Computed values

An N atom (in C8H20HfN2; bonded to 2 C and Hf; one of 2 alike) of the adsorbed product of the step O-Hf(NEt2)3* + H → O-Hf(NEt2)2* + HNEt2 (earlier: Hf(NEt2)4 binds at O-H and loses NEt2 as HNEt2) on hydroxylated α-cristobalite SiO₂(101) (single silanols, 4.9 OH/nm²) (coverage = 0.61/nm2) was studied in PBEsol ΔSCF on r2SCAN+rVV10 geometries (remark: its lab check passed, but had no case like this; the product may have lower forms), where its N 1s binding energy (referenced to the vacuum level of the adsorbate-free surface, calibrated to one measured line) equals 402.79 eV.